First-principles data

O_i near the Al2O3/GaN(0001) interface, 0.0 Å into the GaN from interface 2, the N face, (000-1), of GaN against Al2O3, bonded to 3 Ga at charge +2, bonded to 3 Al at charge -2 / HSE (remark: one site in one model; a metastable level; not converged with the cell's size; this method missed its lab check; includes rebonding) / ΔQ = (Σ mi ΔR_i²)^½ between charge states 0 and -1 12.7 amu^½ Å
zircon-type ZrSiO4, V_O–La_Zr, charge +2, spin 1/2, about C1 symmetry, nucleus: O with 1 Si at 1.64 Å and 2 Zr at 2.13 to 2.28 Å, 2.7 Å from the atom with the most spin / HSE (remark: the defect's images may have set the spin's place) / isotropic hyperfine parameter a for ¹⁷O -5.22 MHz / anisotropic ¹⁷O hyperfine coupling constant b (A∥ = a + 2b) -2.37 MHz / CQ(¹⁷O) 3.20 MHz / ηQ 0.81 / atomic spin population (Voronoi partitioning) 0.012 electrons / PAW-sphere s spin population of the atom 0.001 electrons
alpha-quartz SiO2 (P3221), Al on Si's site next to Ga on Si's site, in its lowest form at each charge / HSE (remark: the pair may not be bound; not checked against measurements) / relaxation volume for q = -2, EF at the VBM 16.2 Å3 / ΔV_rel (q = -2, EF = EC) -17.5 Å3 / slope of defect formation energy vs. (001) biaxial tensile strain, charge state -2, Fermi level at VBM -75 meV/% / minimum ∂E_form/∂ε over orientations, uniaxial tension along [100] with lateral relaxation, charge state -2, Fermi level at Ev -49 meV/% / max. dE_f/dε over orientations (uniaxial stress ∥ [100], tensile ε > 0, q = -2, EF = E_VBM) -27 meV/%
rearranged form of bare monoclinic HfO2(001), recoil ejection of Hf from the surface, kick 50° from the outward normal at a random open azimuth to the Hf atom, which has 5 Hf-O bonds to the surface and lies 0.92 Å below the highest atom, 1.06 nm² cell at 0 K, one trajectory after a recoil of 41.04 eV / r2SCAN molecular dynamics (remark: may be off, as the trajectory didn't conserve energy well) / change in potential energy ΔU at t = 113.46 fs 16.35 eV / change in potential energy ΔU at t = 140.83 fs 17.95 eV / change in potential energy ΔU at t = 188.01 fs 18.53 eV / change in potential energy ΔU at t = 240.77 fs 19.94 eV
Ge(111), with one H on each top Ge atom, etch step (*Ge)GeF3 + HF(g) + HF(g) → *GeH + GeF4(g) + HF(g) (HF breaking the last Ge-Ge back bond, with a second HF as the proton's relay; once the site has reacted with 2 HF), 1.25 nm² cell / RPBE//r2SCAN+rVV10 (remark: not checked against measurements; may include the relief of strain in an etched pit; other bonds change too; the product probably lies well above its usual form) / reaction energy from separated reactants to separated products 0.74 eV
diamond cubic Si (Fd-3m), Bi on Si's site next to C on Si's site, net spin 1 μB at charge 0 and 0 μB at charge -1 / r2SCAN + one-dimensional multiphonon theory with HSE06 coupling (remark: from an extrapolated curve; other routes probably dominate; such values missed their lab check badly, and real capture can be far faster) / hole-capture cross section of the -1 charge state at 300 K, direct multiphonon process 1.6e-21 cm²
near-interface V_O, amorphous Al2O3 on 1L MoS2, d = 4.8 Å from interface 2 into a-Al2O3, local coordination 3 × Al / HISS (remark: one site in one model; shallow levels aren't counted; a lower structure may be missing) / energetically favoured defect charge q throughout the energy gap of single-layer MoS2 2 e
calcium- and silicon-codoped wurtzite GaN, with 16.7% and 16.7% of cation sites occupied, respectively, film orientation (0001), -2% biaxial strain, single quasi-random Ga32Ca8Si8N48 supercell, lowest unconstrained path located for switching 48 formula units / HSE06 on r2SCAN+rVV10 geometries (remark: not checked against measurements) / ferroelectric switching barrier 78.3 meV per formula unit
Sn_Ga-doped α-Ga2O3 (R-3c) at 3.12% Ga-site occupancy (1.3×10^21 cm^-3), periodic dopants in the neutral charge state, lattice vectors of the r2SCAN-relaxed undoped host, spin-orbit effects omitted / r²SCAN (remark: not checked against measurements) / rigid-band Fermi level above the CBM of the pristine host at the same electron density 1.280 eV / electronic density of states at EF from the undoped band structure, rigidly filled with the same number of conduction electrons 2e+21 per eV per cm³
cubic CoAl (Pm-3m), under uniaxial tension along [211], all other stress components relaxed / GGA-PBEsol (remark: not checked against measurements) / engineering strain corresponding to the ideal tensile strength 22.5 %
the first transition state in the aqueous oxidation of the Ge-Si bond of Ge(OH)2-Si on an edge of a ten-atom cage cut from silicon and capped with H, as on a (100) face, with Si elsewhere (a cluster model of SiGe) by HO2⁻, 3 further explicit waters, etchant at 1 mol/L, multistep oxidation; at this point: Si-O forms / ωB97M-V/SMD//B3LYP-D4 / Ge(central)–Si(leaving) Wiberg index 0.90 / intrinsic atomic orbital partial charge on the central germanium atom 0.90 e / IAO-derived partial atomic charge on the Si being displaced 0.12 e
Pca2₁ HfO2 with 6.25% La on cation sites and compensating vacancies on 1.56% of O sites, dopants filling adjacent cation planes perpendicular to the b axis in turn, 0 GPa, relaxed Hf30La2O63 supercell, single domain, 1-axis on the long axis, 3-axis on the polarization vector as defined from cubic fluorite / r²SCAN (remark: not checked against measurements) / piezo coefficient d33 -2.2 pm/V / piezo coefficient d31 -5.5 pm/V / piezo coefficient d32 -1.5 pm/V / piezo coefficient d15 -6.2 pm/V / piezo coefficient d24 5.8 pm/V / effective piezoelectric coefficient d33,f of a clamped film along c -4.11 pm/V
Rh (Fm-3m), C-O pair (interstitial C and interstitial O), 108-site supercell, 4.15 Å apart, sharing no host neighbours, C beside 6 Rh, O beside 4 Rh / r²SCAN / relaxation volume difference ΔΩ_rel (pair minus sum of isolated defects) -0.2 Å3 / maximum host-atom displacement 0.27 Å / q_Bader(C) -0.56 e / minimum C-Rh distance 2.00 Å / q_Bader(O) -0.85 e / minimum O-Rh distance 1.91 Å
O vacancy with added H near the amorphous HfO2/amorphous SiO2 interface, z = 5.5 Å into amorphous HfO2, with z = 0 at interface 1 / HSE (remark: one site in one model; the passivant doesn't stay bonded at the defect) / net magnetic moment (spin only) in charge state +3 0.00 μ_B / closest-neighbor bond length of the H atom, to O, charge state +3 1.013 Å / intrinsic atomic orbital (IAO) partial charge of H in charge state +3 0.36 e
the reaction SiH3I* → SiH3* + I* on Ni/Si-terminated NiSi(010) (axes b < a < c) / RPBE//rev-vdW-DF2 (remark: not checked against measurements; a pose with a barely broken bond is lower) / ΔrE for separately adsorbed species -0.62 eV
cubic HfN (Fm-3m), Ir diffusion by exchange with a vacancy, N-site substitutional–vacancy pair, vacancy also on the N site / optB86b-vdW on r2SCAN geometries (remark: not checked against measurements) / impurity–vacancy binding energy (positive if attractive) 0.03 eV
dissociation of adsorbed CH3C(CH2)NCHCHNC(CH3)CH3 into adsorbed CH3C(CH3)NCHCHN and CH3CCH2 on the Al-terminated NiAl(100) surface / harmonic transition-state theory on rev-vdW-DF2 (remark: this method missed its lab check on barriers; the barrier may be too low, as DFT didn't follow the whole path) / lg(k_fwd/s⁻¹) at 200 °C 5.9 / lg(k_fwd/s⁻¹) at 300 °C 7.3 / lg(k_fwd/s⁻¹) at 400 °C 8.3 / log10 of the backward rate constant in site⁻¹ s⁻¹ at 300 °C and unit coverages 5.5
CaF2(111) facet, ligand transfer F* + SiCl2(CH3)2 → Cl* + SiFCl(CH3)2, which hands Cl to a top Ca atom (originally bonded to 7 F), in-plane supercell area: 1.52 nm2 / ωB97M-V//r2SCAN+rVV10 (remark: not checked against measurements) / initial-state adsorption energy E_ads (negative values indicate binding) -0.47 eV / reaction energy from the separated reactants to the separated products -0.66 eV / reaction energy from the separated reactants to the adsorbed products, before desorption -1.20 eV / energy to desorb the gaseous product 0.54 eV
isolated Bi adatom on Al(111) / GGA-PBEsol (remark: the same calculation in r2SCAN+rVV10 missed its lab check on metal adatoms) / ΔE_ads from the free atom (negative = exothermic) -3.237 eV
reaction TaH2(NH3)Cp2* → TaH(NH3)Cp2* + H* on N-terminated ε-TaN(10-11) / rev-vdW-DF2 / d(Ta–H) at the transition state for the bond being cleaved 3.26 Å / rigid-slab imaginary frequency at the first-order saddle point, given as a positive number 35 cm-1 / net adsorbate charge at the transition state from Bader analysis -0.77 e / ΔZPE‡ (forward) -0.05 eV
trigonal Ta2N (P-31m), B bound to the N vacancy, minimum-energy N site, B bound to 6 Ta, vacancy formation energy included, B precursor B2H6 liberating H2, N referenced to the pure element / r²SCAN (remark: not checked against measurements) / heat of solution without zero-point correction 1.38 eV / solution energy E_sol including zero-point energy 1.07 eV
near-interfacial V_O in an amorphous ZrO2/Al2O3 bilayer, both layers amorphous, z = 5.2 Å into amorphous Al2O3, with z = 0 at interface 1 / HSE (remark: one site in one model; a metastable level; a nearby site is lower; a lower state of another sort isn't counted; a lower structure may be missing; this method missed its lab check) / trap energy ET − EV for the +2/+1 transition, with respect to the a-ZrO2 valence band 2.80 eV
substrate-free ZrO2 film 5 cation layers thick, cut parallel to the (101) plane of the non-polar Pbcn crystal, Miller indices referred to a 5.0 × 5.6 × 5.2 Å cell, clean surface / r2SCAN+rVV10 (remark: not checked against measurements; the Pbcn crystal isn't quite a minimum; it may have no barrier to the lower form; only metastable) / mid-film cation–anion polar displacement (in-plane magnitude) 0.128 Å / magnitude of the out-of-plane cation–anion polar displacement at the film center 0.001 Å
SiO2 on 4H-SiC(1-100), Si atom (bonded to 3 O at 1.62 to 1.69 Å and 1 Si at 2.48 Å; 1.2 Å from the defect's centre; 3.7 Å into the amorphous SiO2 from the interface) at an O vacancy (charge 0; 2.6 Å into the amorphous SiO2 from the interface) in a stack / PBEsol ΔSCF on HSE06 geometries (remark: atoms' shifts narrowly missed their lab check; one small model of the interface; the frozen core made Si's shifts 12% too large in test molecules; includes this model's interface dipole) / Si 2p core-level shift relative to the mean binding energy inside defect-free 4H-SiC 1.88 eV / initial-state (IS) core-level shift ΔEIS of Si 2p, with the mean binding energy inside defect-free 4H-SiC taken as zero 1.05 eV / final-state (FS) part of the silicon 2p photoemission line shift from the interior average of the 4H-SiC in the absence of the defect 0.83 eV
pristine anatase TiO2(101), C atom (bonded to 3 F and C; one of 2 alike) of intact adsorbed hexafluoroacetylacetone (enol), at a coverage of 0.86/nm² / HSE06 ΔSCF on r2SCAN+rVV10 geometries (remark: not checked against measurements; at best metastable, as a reacted form is lower) / ΔBE(C 1s) relative to the C bonded to 3 F and C in gaseous hfacH, average of 2 such atoms -1.32 eV
hydroxylated α-Al2O3(0001), with 15.3 bridging OH per nm², reaction O-H* + ZrI4 → O-ZrI3* + HI (first ligand exchange), 1.37 nm² cell / r2SCAN+rVV10 (remark: this method missed its lab check on barriers; a higher saddle may lie on the way; a lower path may exist) / activation energy Ea measured from the adsorbed state 1.79 eV / energy of the transition state with respect to the infinitely separated reactants -1.00 eV / ΔE‡_rev (adsorbed products → TS) 0.79 eV
GaN(10-10), with one NH2 on each top Ga and one H on each top N, reaction N-H* + Ti(NMe2)4 → N-Ti(NMe2)3* + HNMe2 (first ligand exchange), 0.99 nm² cell / r2SCAN+rVV10 / new Ti-N bond length in the product 1.91 Å
gaseous YCl2(NHtBu)⁺, doublet, rearranged, cation of: (tert-butylamido)dichloroyttrium / ωB97X-D3(BJ) / Hirshfeld atomic charge of Y 0.90 e / Hirshfeld atomic charge of each Cl -0.23 e / spin population (Hirshfeld) of the yttrium atom 0.03 / spin population (Hirshfeld) of each chlorine atom 0.01
a-InGaZnO4 surface at a coverage of 6.9 OH/nm², band of the symmetric C-H stretch of CH3 bonded to Ga (one mode per cell) at the reacting site after the step O-GaMe2* + H2O → O-GaMe(OH)* + CH4 (earlier: GaMe3 binds at O-H and loses Me as CH4), slab model with a cell area of 1.2 nm² / rev-vdW-DF2 (remark: not checked against measurements; one small patch, and a learned potential made the glass; the product may have lower forms) / IIR per cell (E ⊥ surface) 6.7 km/mol
Pca2₁ Hf0.25Zr0.75O2 with 12.5% Ga on cation sites, compensated by vacancies on 3.12% of O sites, zero external stress, one Zr21Hf7Ga4O62 SQS supercell, one domain, index 1 for the long axis and 3 for the polar axis, pointing along P relative to fluorite / LDA (remark: not checked against measurements; the polar phase is strongly distorted; uncertain, as one strain is very soft) / piezo coefficient d33 -7.4 pm/V / piezo coefficient d31 39.0 pm/V / piezo coefficient d32 -23.0 pm/V / piezo coefficient d15 0.9 pm/V / piezo coefficient d24 56.5 pm/V
amorphous In-Ga-Zn oxide (In:Ga:Zn = 2:1:1), O atom (bonded to 1 In, 1 Ga and 2 Zn at 1.88 to 2.23 Å), defect-free, quenched sample 8 / HSE06 on r2SCAN geometries (remark: such values missed their lab check; a learned potential made the glass) / ¹⁷O quadrupole coupling constant (C_Q) 4.11 MHz
surface step HCOOH* + F* → HCOO* + HF* on the (100) face of iridium / harmonic transition-state theory on r2SCAN+rVV10//rev-vdW-DF2 (remark: the same calculation in rev-vdW-DF2 missed its lab check on barriers; a lower minimum lies just before the saddle) / base-10 logarithm of the per-site forward rate constant in s⁻¹ at 200 °C and unit coverages 13.0 / base-10 logarithm of the per-site forward rate constant in s⁻¹ at 300 °C and unit coverages 12.7 / base-10 logarithm of the per-site forward rate constant in s⁻¹ at 400 °C and unit coverages 12.4